Computed values

Compound	Space group	Case	Functional	Remark	Result
BaAgO₂	P4/mmm, tetragonal	neutral Ag vacancy (V_Ag), pure-element reservoirs, 32-atom supercell	WC	doubtful: it includes the strain energy of another functional's geometry	formation energy E_f 1.10 eV
CsRu2As2	I4/mmm	(101) surface, 7.7 Å film	r²SCAN	-	E_surf 1.08 J m⁻²
BaSbAs	P2₁/m, monoclinic	-	r2SCAN+SOC	-	density of states N(E) averaged over approximately EF ± 0.4 eV 0.298 states/eV per atom
NbWTi2O8	Cmm2	-	PBEsol+DMFT	-	largest long-lived d-shell local moment in the paramagnetic state 0.152 Bohr magnetons; largest instantaneous d-shell magnetic moment 1.410 Bohr magnetons